Simulation summary

[HSE06 hybrid DFT] hafnon (HfSiO4), Na_Si center, atoms exchanged with reservoirs of the pure elements (remark: not checked against measurements): E_form at the VBM (q = -3) = 19.36 eV
[r²SCAN with HSE06 band edges] cubic Sc2O3 (No. 206), Fe_Sc center, at the 8a Wyckoff position, CN = 6 (O), d_avg = 2.12 Å, growth conditions most favourable for incorporation, Δμ(Fe) = -2.59 eV, Δμ(Sc) = -8.01 eV, zero = pure element (remark: the defect may not keep this charge in a larger cell; not checked against measurements): E_form at the VBM (q = -3) = 15.47 eV
[r²SCAN with HSE06 band edges] ordered Ga0.25Al0.75P (No. 215), Cu_Al center, atomically ordered alloy, growth limit most favourable to defect formation, copper and aluminum chemical potentials of -0.08 and -1.28 eV, respectively, measured from the elements (remark: the defect may not keep this charge in a larger cell; not checked against measurements): E_form at the VBM (q = +2) = 2.38 eV
[r²SCAN+rVV10 with HSE06 band edges] ordered Ga0.5Al0.5Sb (No. 115), I_Sb center, atomically ordered alloy, growth limit most favourable to defect formation, iodine and antimony chemical potentials of -1.06 and -0.41 eV, respectively, measured from the elements (remark: not checked against measurements): E_form at the VBM (q = +2) = 0.78 eV, E_form at the VBM (q = 0) = 2.54 eV, E_form at the VBM (q = -1) = 3.95 eV, E_form at the VBM (q = -2) = 5.46 eV, ΔHf (EF = E_VBM + Eg/2) = 1.88 eV